Calculated properties

- Y₃IrAu₂ (space group #123): r²SCAN hyperbolic spectral bandwidth Δ(ħω) 0.00 eV, avg. Im ε_inter for λ from 800 to 2500 nm 24